[PW91] orthorhombic CdZnSnO4 (Pmc21), pressure: 8 GPa (remark: doubtful): hole mass (harmonic mean over directions) = 2.286 m_e
[PBE+D4] rhombohedral ordered Mg0.2Zn0.8Se0.6Te0.4 (R3m), fixed MgCd4Se3Te2 cell (remark: doubtful: the gap is so narrow that the bands may be inverted): hole mass (harmonic mean over directions) = 0.209 m_e